Computed values

* zinc-blende gallium arsenide (space group No. 216), defect pair of an As monovacancy and Zn at the Ga position (VAs–ZnGa), net spin 0 μB at charge +2 and 1 μB at charge +1: DD-r2SCAN (remark: one charge is never the lowest (negative U)) (+/2+) CTL above the VBM 0.46 eV, (+/2+) CTL below the CBM 0.89 eV